DFT results

Crystal, Symmetry, Functional, Frequency of the lowest Γ-point optical mode (negative values denote imaginary frequencies) [cm-1]
tetragonal Al1 In2 N4 Y1, #139, PET-OMAD-S (machine-learned potential), -289.3
monoclinic Al1 B3 N3 P1, #8, GFN1-xTB (tight binding), 149.4